compound	space group	case	method	remark	result
BiSbSeTe2	-	atomically thin sheet	PBE	-	lattice parameter a 4.277 Å; height difference Δz between the highest and lowest atoms 7.195 Å
MnB2	P6/mmm	Ti substituting for Mn, 1 in 8	PBE	not the ground state	substitutional energy -1.88 eV
CoNiSi2(110) surface	Pmm2, No. 25	8.6 Å film	PBEsol	-	average nearest-neighbor distance 2.287 Å; vertical distance between the film's topmost and bottommost nuclei 6.634 Å; minimum interatomic distance 2.224 Å
ZrSnS2Se2	P2/m, No. 10	atomically thin sheet, 3 layers	r²SCAN+rVV10	-	vacuum work function 6.37 eV